Simulation summary

zinc-blende AlAs in F-43m, Be on Al's site next to a vacancy of As, charge -1, Cs symmetry; RPBE at r²SCAN's lattice; ⟨d(Be–As)⟩ (defect Be, 3 neighbors, 64-site cell, 1 k-point): 2.213 Å